Computed values

ordered Zr₀.₅Ti₀.₅Al in P4/mmm / DFT-r2SCAN / density 4.51 g/cm³ / energy above competing phases 30 meV/atom / cohesive energy 4.85 eV/atom / states at Fermi level 0.48 per eV per atom
As₂S in I2₁2₁2₁ / DFT-r2SCAN / density 3.90 g/cm³ / energy above competing phases 124 meV/atom / cohesive energy 2.89 eV/atom